First-principles data

We ran harmonic transition-state theory on r²SCAN+rVV10//rev-vdW-DF2 on the elementary step Mo(NH3)I2* → Mo(NH2)(HI)I* on β-Mo2N(001) with Mo/N termination (remark: the same calculation in rev-vdW-DF2 missed its lab check on barriers; the barrier may be far too high, as the path may not begin at the reactant's lowest pose; only an estimate, as no saddle converged) and found that its log10(k1/s⁻¹), forward step, T = 200 °C is -12.6, its log10(k1/s⁻¹), forward step, T = 300 °C is -7.9, its log10(k1/s⁻¹), forward step, T = 400 °C is -4.6 and its log10 kb(300 °C) in s⁻¹, backward reaction is 3.3.
When an O vacancy near the interface of amorphous HfO2 on one-layer WSe2 (distance to interface 1 = 5.2 Å, in a-HfO2, Hf coordination number 4) is calculated with r²SCAN+rVV10 (remark: one site in one model; a metastable level in HSE06; a nearby site is lower; a lower state of another sort isn't counted; a lower structure may be missing; the same calculation in HSE06 missed its lab check), the ε(+2/+1) − E_VBM (monolayer WSe2) is 0.92 eV.
We ran r2SCAN on the 3C polytype of SiC (F-43m) with sulfur substituting for 6.25% of the silicon at a dopant density of 3.0×10²¹ cm⁻³ (neutral dopants in a periodic supercell, lattice constants fixed at the undoped r2SCAN values, 3m site symmetry, without SOC) (remark: not checked against measurements; another form is close in energy, and other methods may prefer it) and found that its ΔE on doping of the lowest split VBM level is -0.142 eV, its spectral weight carried by the lowest component of the split valence band maximum is 62 %, its doping-induced shift of the second-lowest sublevel of the split valence band edge is 0.051 eV, its spectral weight of the second-lowest sublevel of the split valence band edge is 20 %, its ΔEVB of the third-lowest split valence band edge level on doping is 0.832 eV and its spectral weight of the third-lowest VBM-derived level is 9 %.
When the reaction MoF6(g) + 14/3 SiH3Cl(g) → MoSi2(s) + 7/6 SiCl4(g) + 3/2 SiF4(g) + 7 H2(g) is calculated with RPBE//rev-vdW-DF2 (remark: this method missed its lab check, putting depositions too far uphill), the electronic reaction energy ΔEr is -7.23 eV, the ΔrG at 200 °C, pi = 1 bar for every gas is -9.02 eV, the ΔrG at 300 °C, pi = 1 bar for every gas is -9.35 eV and the ΔrG at 400 °C, pi = 1 bar for every gas is -9.69 eV.
We ran HSE06 on r²SCAN geometries on an O atom (bonded to 2 In and 2 Zn; 3.64 Å from the defect) at an O vacancy holding two H (charge 0; as two H on metals; the missing O was bonded to 2 In, 1 Ga and 1 Zn; nearest metals In at 2.0 Å, In at 2.2 Å, Ga at 2.3 Å, Zn at 2.8 Å and Ga at 3.3 Å) in amorphous In-Ga-Zn oxide (In:Ga:Zn = 3:1:2) (remark: such values missed their lab check; a learned potential made the glass; includes a lasting rearrangement of the glass) and found that its NQCC C_Q for ¹⁷O is 1.67 MHz.
We ran r2SCAN on Zn at the coincidence interface of Mo(110) with Ti(0001) (one solute atom per 1.05 nm², matched at 15:14 surface cells, rotated by 0.4°, Ti strained by 1.4% and -0.6%) (remark: this method missed its lab check; an idealized interface, with no sites tried inside the Ti; the partner has distorted; may depend strongly on the coverage; the host has moments that may be an artifact) and found that its effect of solute on work of separation, per solute atom, Rice-Wang (positive = cohesion-enhancing, negative = embrittling), Mo-side fracture surface carrying the solute is 0.12 eV and its work of separation with solute minus that without, per area (solute on the Mo side of the fracture) is 0.02 J/m².
When Al(acac)Cl adsorbed on Al/Ru-terminated RuAl(110) (acac: acetylacetonate) is calculated with rev-vdW-DF2, the C–H bond length in the adsorbate is 1.21 angstrom, the maximum C-C bond length within the adsorbate is 1.50 angstrom, the longest aluminum-oxygen bond length in the adsorbate is 1.88 angstrom, the C–O bond length in the adsorbate is 1.42 angstrom and the Al–Cl bond length in the adsorbate is 2.13 angstrom.
We ran r²SCAN on r²SCAN+rVV10 geometries on the reaction Si-O + HF → Si-F + H-O of one molecule with one Si-O bond in glassy Y2Si2O7 (attack at the Si of one SiO4 unit, 1.67 Å bond taken as typical, leaving O shared by 2 Si with a bridging angle of 123°) (remark: barely checked against measurements; a learned potential made the glass; other bonds change too; probably about 0.2 eV too low, to judge by coupled cluster on molecules; the search is unsure in glasses with a metal; the highest of 2 saddles; the H passes by way of another atom; a higher saddle may lie on the way) and found that its transition state energy ETS (referenced to the free gas and pristine glass) is 1.62 eV and its ΔE‡ relative to the molecule's lowest minimum beside the bond is 2.47 eV.
We ran PBEsol + harmonic transition-state theory on rescaled r²SCAN geometries and vibrations on I migration by the interstitial mechanism in TaN (P-62m) (at rest I takes a site of N and pushes that atom out, in the fastest direction, along [001]) (remark: not checked against measurements; the small cell strains the interstitial, raising its energy; the small cell strains the saddle, raising its energy; one saddle of the network is mostly a move of host atoms, with an assumed prefactor; a lower path may have been missed; most of the impurity would be trapped at vacancies, so a measured diffusivity would be lower) and found that its base-10 logarithm of the diffusivity D (m²/s) at 100 °C is -57.2, its base-10 logarithm of the diffusivity D (m²/s) at 400 °C is -34.9, its base-10 logarithm of the diffusivity D (m²/s) at 800 °C is -24.5, its Arrhenius activation energy Ea of diffusion at 400 °C is 3.72 eV and its log₁₀ of the diffusivity prefactor in m²/s at 400 °C is -7.0.
When the reaction NH3(g) + C2H5* → NH2* + C2H6(g) (exchange with a surface group; the molecule's H atom bonds to the surface group's C atom, and the rest of the molecule stays on the surface) at a surface Ga atom on otherwise uncovered (10-10) surface of GaN (neighbouring N atom carrying H, lateral cell area 1.32 nm²) is calculated with HSE06-D3(BJ)//r²SCAN+rVV10 (remark: not checked against measurements; includes a rearrangement after desorption), the desorption energy of the gaseous product is -0.10 eV.
When gaseous GaH3(NH3) (name: amminetrihydridogallium) is calculated with G0W0@ωB97X-D3(BJ)//ωB97X-D3(BJ) (remark: not checked against measurements), the BE of occupied level 2 (levels counted from the highest, degeneracies grouped) is 12.3 eV, the BE of occupied level 3 (levels counted from the highest, degeneracies grouped) is 15.7 eV, the BE of occupied level 4 (levels counted from the highest, degeneracies grouped) is 18.5 eV, the BE of occupied level 5 (levels counted from the highest, degeneracies grouped) is 24.9 eV and the BE of occupied level 6 (levels counted from the highest, degeneracies grouped) is 29.7 eV.
We ran r2SCAN on the H-C pair (H_i–C_O) in monoclinic zirconium dioxide (No. 14) (charge +3, on the O site with 3 Zr at 2.05 to 2.16 Å, atom: Zr with 6 O at 2.09 to 2.17 Å and 1 C at 2.24 Å, 2.2 Å from the defect) and found that its Zr Bader charge q (ground state) is 2.53 e and its change in Zr Bader charge relative to the perfect crystal is -0.13 e.